{"compound": "NaSr2AgCl6", "space_group": "R3", "method": "DD-r²SCANH", "theoretical minimum direct band gap [eV]": 7.075}
{"compound": "Cu2ZnGeTe4", "space_group": "I-42m", "system": "-1.5% uniaxial strain along [100]", "method": "HISS", "theoretical minimum direct band gap [eV]": 0.908, "E_strain [meV/atom]": 0.913, "uniaxial stress σ (positive in tension) [GPa]": -0.711}
{"compound": "antifluorite Mg2C", "system": "+2.25% biaxial strain in the (110) plane", "method": "HSE06 hybrid DFT", "theoretical minimum direct band gap [eV]": 1.959}
{"compound": "SrGeP2O8", "space_group": "C2/m", "method": "HSE06 hybrid DFT", "theoretical minimum direct band gap [eV]": 6.642}
{"compound": "Sr2Cu2MgO2Se2", "space_group": "I4/mmm", "method": "HSE06 hybrid DFT", "theoretical minimum direct band gap [eV]": 2.439}
{"compound": "ordered Sn0.5Ge2.5N4", "space_group": "F-43m", "system": "+1.6% biaxial strain in the (001) plane, other dimensions held", "method": "HSE06 hybrid DFT", "theoretical minimum direct band gap [eV]": 2.694}
{"compound": "InGa2P2As", "space_group": "Cm", "method": "HSE06 hybrid DFT", "theoretical minimum direct band gap [eV]": 1.705, "direction-averaged hole mass mh (harmonic mean) [m₀]": 0.193}
{"compound": "Cs2MgPbTe4", "space_group": "I-42m", "method": "HSE06 hybrid DFT", "theoretical minimum direct band gap [eV]": 1.499}